We ran SCAN on ordered Cu2SiS2Te0.5Se0.5 in Cm (remark: doubtful: it includes the strain energy of another functional's geometry) and found that its alloy formation enthalpy from the Imm2 parent compounds Cu2SiS2Se and Cu2SiS2Te is 2.454 meV/atom.